Crystal; Space group; Functional; G0W0 limiting barrier height from GaAs [eV]
LiTl₃O₂(100) slab; C2/m; band alignment in G0W0 (on r2SCAN's bands); -0.38